crystal	symmetry	system	theory	remark	result
Si dangling bond (backed by two O and one Si) with P in place of the Si near the interface of SiO2 on Si(110)	-	distance from interface 1 into the amorphous SiO$_{2}$: 1.4 Å	r2SCAN	one site in one model; shallow levels aren't counted	stable charge q for E$_{V}$ ≤ E$_{F}$ ≤ E$_{C}$ of Si 0.00 e
amorphous In-Zn oxide (In:Zn = 1:1)	-	Zn atom (neighbours O at 1.91, 1.97, 2.07 and 2.08 Å; nearest metal Zn at 2.89 Å; 2.45 Å from the defect) at interstitial H (charge +1; as a hydroxyl; nearest metals Zn at 2.5 Å, Zn at 2.6 Å, Zn at 2.6 Å, Zn at 2.7 Å and Zn at 2.7 Å)	r2SCAN	such values missed their lab check; a learned potential made the glass; the structure isn't a minimum in HSE06; includes a lasting rearrangement of the glass	nuclear quadrupole coupling constant C_Q of ⁶⁷Zn 20.2 MHz; quadrupolar asymmetry parameter η$_{Q}$ 0.47
H-saturated Si(110) (one H bonded to each top Si atom) after 0.8 HF per nm² have been adsorbed	-	surface area of 1.25 nm² per cell	r2SCAN+rVV10	a rebuilt layer, which a real surface needn't reach; from a provisional projection	mean H-Si ICOHP for added H bonded to 1 Si -5.95 eV; mean ICOBI per H–Si bond, added H with 1 Si neighbours 0.87
an O vacancy in amorphous In-Ga-Zn oxide (In:Ga:Zn = 2:1:3)	-	mean over 3 sites with 1 In + 1 Ga + 2 Zn around the O site	HSE06	a learned potential made the glass; not checked against measurements; the RPA puts such levels lower in energy; leaves out sites that trap nothing; some of its traps are shallow in r2SCAN, and may ionise in a larger cell	transition level (+2/0) below E$_{c}$ -0.43 eV
(2×4) mixed-dimer phase of the bare InP(001) surface	-	neutral Si atom on P's site, A = 2.77 nm² per surface cell	r2SCAN+rVV10	this method missed its lab check; a carrier lies partly on the slab's underside	segregation energy from the seventh atomic layer to the top atomic layer (negative if favourable) -0.40 eV; segregation energy from the seventh atomic layer to the third atomic layer (negative if favourable) -0.38 eV; segregation energy from the seventh atomic layer to the fifth atomic layer (negative if favourable) -0.13 eV
Pca2₁ HfO$_{2}$ with 18.8% Sb on cation sites, compensated by vacancies on 4.69% of O sites	-	unstressed, a single quasi-random Hf$_{26}$Sb$_{6}$O$_{61}$ supercell, uniform P reversal in which polar and spacer layers trade places	r2SCAN	not checked against measurements; another path to the same state is lower	polarisation switching barrier 48.6 meV per formula unit
gaseous boron trifluoride (BF3)	-	F atom (bonded to B; one of 3 alike), molecule in isolation	r2SCAN+rVV10	-	fluorine–boron bond length 1.31 Å
interstitially incorporated Zn in amorphous Ta$_{36}$Si$_{14}$N$_{50}$	-	optimized from starting points in the largest free-volume pockets, avg. over sites	r2SCAN	a learned potential made the glass	electrons lost by Zn at its resting site (Bader analysis) 0.80 e; volume of the Bader basin of Zn at its resting site 11.7 Å^3; magnetic moment of Zn at rest 0.0 μ_B; d$_{min}$(Zn–X) at rest, X = any neighbouring atom 2.01 Å
SiO$_{2}$ (amorphous)	-	reaction Si-O + H2S → Si-SH + H-O of one molecule with one Si-O bond, product of attack on a representative 1.61 Å Si–O bond, attacked Si initially coordinated by 4 O, leaving O by 2 Si at 158° to that bond	r2SCAN+rVV10	a learned potential made the glass	partial charge of the attacked silicon from Bader analysis 3.13 e; Bader charge of the leaving oxygen -1.46 e; net atomic charge of the molecule's S from Bader analysis -0.65 e; Bader effective charge of the H atom that undergoes transfer 0.64 e
N substituting for O, with extra H, close to the interface of amorphous Al$_{2}$O$_{3}$ with bixbyite-type In$_{2}$O$_{3}$(001)	-	located in bixbyite-type In$_{2}$O$_{3}$ at a distance of 7.2 Å from interface 1	r2SCAN	one site in one model; includes a wider rearrangement of the stack; the passivant doesn't stay bonded at the defect; not checked against measurements	binding energy E$_{b}$ referenced to an isolated H atom, positive for a bound state, with the defect charge unchanged at +3 3.71 eV; H binding energy (relative to the isolated atom, positive means bound) with the electron chemical potential at the VBM of In$_{2}$O$_{3}$ (bixbyite) 3.71 eV
CHC* adlayer on Sc–Si-terminated ScSi(010) (axis lengths c < a < b)	-	in-plane cell area 1.16 nm²	rev-vdW-DF2	-	work function at a coverage of 4.3 per nm² 3.88 eV; q$_{Bader}$ per adsorbate (average, 4.3 nm⁻²) -0.96 e; work function at a coverage of 5.2 per nm² 4.01 eV; q$_{Bader}$ per adsorbate (average, 5.2 nm⁻²) -0.92 e; work function at a coverage of 6.0 per nm² 4.07 eV; q$_{Bader}$ per adsorbate (average, 6.0 nm⁻²) -0.88 e
dissociative ionization of gas-phase MoOS by electron impact to give MoO⁺ + S + 2e⁻	-	-	r2SCAN-D4//ωB97X-D3(BJ)	not checked against measurements; a ground state's spin is unsure	thermochemical reaction threshold ΔE(0 K) 12.59 eV
isolated neutral Al–Pb atom pair	-	lowest potential curve found, separated-atom asymptote set to zero	scalar-relativistic Hartree-Fock	not checked against measurements	interatomic potential energy U(r) at r = 0.6 Å 897.0 eV; interatomic potential energy U(r) at r = 0.7 Å 543.9 eV; interatomic potential energy U(r) at r = 0.8 Å 343.3 eV; interatomic potential energy U(r) at r = 0.9 Å 217.0 eV
Fe	#229	(110) cleavage through a layer of substitutional Pd on Fe sites, 4.55 Pd atoms/nm² (1 per 4 primitive surface cells), charge-neutral supercell, cleaved between atomic layers 1.97 Å apart	r2SCAN+rVV10 on rescaled PBEsol geometries	not checked against measurements	relaxed cleavage energy (sum over both faces) 5.26 J m⁻²
Cu3Au-type Cu$_{3}$Pd	-	DFT-r2SCAN optimised crystal structure	HSE06	-	Fermi velocity averaged over the Fermi surface 11.1 ×10⁵ m/s
NH$_{3}$-promoted Si–N hydrolysis of the silicon nitride model cluster SiF$_{3}$-NHSiH$_{3}$ in water	-	plus 3 explicit H2O, etchant conc. 1 M, proceeding associatively	ωB97M-V/C-PCM//B3LYP-D4	this method missed its lab check; in ωB97M-V/SMD it lies below a neighboring minimum, so is no barrier from that side	Gibbs free energy of TS2 (2 H transfers) relative to the separated reactants at 25 °C 7.9 kJ/mol; G(TS4) − G(separated reactants) for H transfer at 25 °C -9.7 kJ/mol; free-energy difference at 25 °C (fifth transition state, with Si–N cleavage, minus separated reactants) -4.0 kJ/mol
step in which adsorbed MoO$_{2}$Cl$_{2}$ and adsorbed Al react to give adsorbed MoO$_{2}$Cl and adsorbed AlCl on Mo(111)	-	-	rev-vdW-DF2	this method puts whole depositions too far uphill	reaction energy for separately adsorbed reactants and products -0.28 eV
amorphous Si$_{36}$O$_{75}$H$_{6}$ cell representing SiO$_{2}$ with one OH per six silicon atoms	-	one HCl molecule, TS geometry at one supercell's bottleneck, ringed by 7 Si and 7 O atoms and centred 2 Å from the nearest atom of the empty host, with a closest H–O contact of 1.82 Å	r2SCAN+rVV10	the glass is a bond-switching model; a lower path may be missing	net Bader charge on the molecule 0.00 e; bond length r of the molecule 1.303 Å; maximum displacement d$_{max}$ of any glass atom 1.19 Å; strain energy stored in the glass 1.04 eV; residual network strain energy once the penetrant is removed 0.03 eV
AlNTi$_{2}$	#194	Cu hopping between interstitial positions	PBEsol on r2SCAN geometries	not checked against measurements	activation energy for migration within the (001) plane 0.61 eV; upper bound on the barrier to 3D long-range migration, E$_{m}$ 6.41 eV; highest saddle-point energy along the Cu diffusion path relative to bulk Cu 1.80 eV
otherwise H-terminated 4H-SiC(0001) with bilayer steps	-	reaction SiF4(g) → SiF3* + F* (dissociative adsorption; SiF3 goes to the C atom and F to the Si atom) at an atom of a step's edge and a top atom bonded to it (bare C and bare Si), A = 2.62 nm² per surface cell	rev-vdW-DF2//r2SCAN+rVV10	not checked against measurements	adsorption energy before reaction (negative if bound) -0.28 eV; energy of the product relative to the separated reactants -2.40 eV
reaction Ru(EtCp)* + H* → Ru* + EtCpH* on Ru(0001)	-	EtCpH: 1-ethylcyclopentadiene	optB88-vdW//rev-vdW-DF2	the same calculation in rev-vdW-DF2 missed its lab check; the saddle has no imaginary mode on a rigid slab; the saddle is only one stage's, and another may be higher; DFT didn't follow the whole path	E$_{a}$ relative to separately adsorbed reactants 1.70 eV
HCl-modified wurtzite ZnO(10$\bar{1}$0) (6.0 molecules/nm² adsorbed on the clean surface)	-	removal of one surface atom as H2O(g), surface area of 1.34 nm² per cell	r2SCAN+rVV10	not checked against measurements; an upper bound	ΔE$_{removal}$ at the most favorable site found, with any ligands drawn from the surface 1.29 eV
a-InGaZnO$_{4}$	-	O atom (bonded to 1 In, 2 Ga and 1 Zn; 4.00 Å from the defect) at interstitial H (charge -1; as a hydroxyl; nearest metals Zn at 2.3 Å, Ga at 2.3 Å, Ga at 2.5 Å, Ga at 2.6 Å and Zn at 2.9 Å)	r2SCAN	not checked against measurements; a learned potential made the glass; it may ionize in a larger cell; metals trap two of the electrons, and in HSE06 such forms are almost never as stable as charge +1; without the cell's charged background, about 0.2 eV higher per unit of positive charge; with the core hole its sign may differ	ΔE$_{B}$(O 1s, initial state) with respect to the pristine-film O average -0.05 eV; initial-state O 1s core-level binding energy shift relative to the same atom in the defect-free structure 0.13 eV
Al on the Si site at the (112)[1$\bar{1}$0] symmetric tilt grain boundary in C11b WSi$_{2}$	-	solute at the most compressed Si site of the GB, 1 atom per 0.82 nm²	r2SCAN	not checked against measurements	segregation energy from substitutional solution in the WSi$_{2}$ bulk (negative when the solute is bound) 0.06 eV
reaction of aqueous OH⁻ with Si(OSiH$_{3}$)(SiH$_{3}$)$_{2}$-H (a cluster model of the native oxide on silicon) that breaks the Si-H bond	-	plus 3 explicit H2O, etchant conc. 1 M, proceeding associatively	PBE0-D3(BJ)/SMD//B3LYP-D4	this method missed its lab check; the change with temperature is unreliable; rough, as its top isn't a saddle	common logarithm of the transition-state theory (TST) rate per bond per second in 1 molar etchant at 80 °C 5.8
PtSe$_{2}$/CuInP$_{2}$Se$_{6}$ heterostructure (monolayer on polar monolayer)	-	(√3×√3)R30° on (1×1), polar layer strained to fit, with PtSe$_{2}$ on its Cu-free face and its dipole pointing away from that face	rev-vdW-DF2	not checked against measurements	valence band edge E$_{v}$ relative to the vacuum above the top surface -5.781 eV; conduction band minimum relative to the top vacuum level -5.074 eV
M-phase (P21/c) ZrO$_{2}$ (001) film with 6 layers of metal ions and vacuum on both sides	-	relaxed in-plane lattice parameters, as-cut surface areas, clean surfaces	r2SCAN+rVV10	not checked against measurements; the film left that phase as it relaxed, and what it became depends on the search	average bond distance in metal layer 1 counting inward from the surface (mean of top and bottom) 2.075 Å; average bond distance in metal layer 2 counting inward from the surface (mean of top and bottom) 2.120 Å; average bond distance in metal layer 3 counting inward from the surface (mean of top and bottom) 2.130 Å
the reaction Co(iPr-amd)2* → Co(CH3CH(CH2)NC(CH3)NCH(CH3)CH3)(iPr-amd)* + H* on Al/Co-terminated CoAl(110)	-	iPr-amd: N,N'-diisopropylacetamidinate	harmonic transition-state theory on RPBE//rev-vdW-DF2	the program warned about an electronic state; may be bound too weakly, as this method favours another spin; the reactant is unbound in this method, so this means little	log10 k$_{fwd}$ (s⁻¹) at 200 °C -4.3; log10 k$_{fwd}$ (s⁻¹) at 300 °C -1.8; log10 k$_{fwd}$ (s⁻¹) at 400 °C -0.1
reaction [Pd(NH$_{3}$)$_{2}$(H$_{2}$O)$_{2}$]²⁺ ⇌ [Pd(NH$_{3}$)$_{2}$(OH)(H$_{2}$O)]⁺ + H⁺ in aqueous solution	-	-	ωB97M-V/SMD//B3LYP-D4 with no outer waters and a literature proton hydration energy	this method missed its lab check; the method's mean absolute error on like measurements is 4.1 log units	pK_a at 25 °C 2.8; ΔG° of reaction at 25 °C 16.1 kJ/mol
single In atom on freestanding pristine monolayer 1T-SnS$_{2}$	-	-	rev-vdW-DF2 on r2SCAN+rVV10 geometries	the same calculation in r2SCAN+rVV10 missed its lab check	depth of the deepest binding site below the free-atom energy (positive if bound) 2.43 eV
one N atom replacing one O atom in amorphous Ga-Zn oxide (Ga:Zn atomic ratio 2:1)	-	O site, first coordination shell in the undefected structure: 2 Ga (1.84, 1.88 Å) + 1 Zn (1.96 Å)	HISS	a learned potential made the glass; not checked against measurements, and a related check on crystals missed; one site in one model	reaction energy ΔE for V_O (charge 0) + ½N$_{2}$ → filled site (charge -1) with E$_{F}$ at the conduction band minimum (negative if favourable) -1.22 eV; reaction energy ΔE for V_O (charge +2) + ½N$_{2}$ → filled site (charge -1) with E$_{F}$ at the conduction band minimum (negative if favourable) -3.16 eV
AlClF$_{2}$_ads → AlClF_ads + F_ads on aluminum-terminated Al$_{3}$Ti(110)	-	-	harmonic transition-state theory on r2SCAN+rVV10//rev-vdW-DF2	the same calculation in rev-vdW-DF2 missed its lab check on barriers	log10 k$_{fwd}$ (s⁻¹) at 200 °C 5.2; log10 k$_{fwd}$ (s⁻¹) at 300 °C 6.6; log10 k$_{fwd}$ (s⁻¹) at 400 °C 7.6; log10 of the site-normalized backward rate constant in s⁻¹ at unit coverages, 300 °C 11.1; log10 of the reaction probability per incident gas molecule at 300 °C 0.0